Calculated properties

PBE+D3(BJ) run on WTiS₂Te₂ [P3m1, #156] finished: density = 7.213 g/cm³, mean distance to the nearest neighbour = 2.526 Å, lattice constant a = 3.381 Å, lattice constant c = 12.81 Å, mean distance from the Ti site to its 3 nearest neighbours = 2.387 Å